First-principles data

Within r²SCAN+rVV10, a surface O atom (bonded to 3 Hf, and to Nb of the adsorbate; 0.4 Å below the adsorbate-free surface's top heavy atom) beside reacted NbCl5 (split into Cl4Nb (on Hf and O) and Cl (on Hf)) on bare monoclinic HfO2(-111) (coverage 0.76 per nm²) (remark: other products may be lower) is found to have a shortest O–Hf bond length of 2.14 Å, a distance from O to its farthest bonded Hf neighbor of 2.55 Å and an O(surface)-Nb(adsorbate) bond distance of 2.02 Å.